{"compound": "a-InGaZnO4 model prepared by cooling at 3 K/ps", "system": "In atom (neighbours O at 2.09, 2.11, 2.11, 2.16 and 2.39 Å; nearest metal Zn at 3.13 Å; 3.92 Å from the defect) at interstitial H (charge +1; as a hydroxyl; nearest metals Zn at 2.3 Å, Ga at 2.4 Å, Zn at 2.4 Å, In at 2.6 Å and Zn at 2.7 Å)", "method": "LAK ΔSCF on r²SCAN geometries", "remark": "not checked against measurements; a learned potential made the glass; without the cell's charged background, about 0.2 eV higher per unit of positive charge", "In 3d core-level shift (CLS) from the mean In binding energy in the pristine film [eV]": 0.37}